formula  system  method  remark  NQCC C_Q for ¹⁷O [MHz]  EFG tensor asymmetry
amorphous oxide with a metal composition of In:Ga:Zn = 10:1:1  O atom (bonded to 3 In and 1 Zn; 3.60 Å from the defect) at an O vacancy (charge 0; the missing O was bonded to 2 Ga and 1 Zn; nearest metals Ga at 1.5 Å, Ga at 1.7 Å, Zn at 2.1 Å, Ga at 3.2 Å and In at 3.5 Å)  r2SCAN  such values missed their lab check; a learned potential made the glass; it may ionize in a larger cell  -1.40  0.84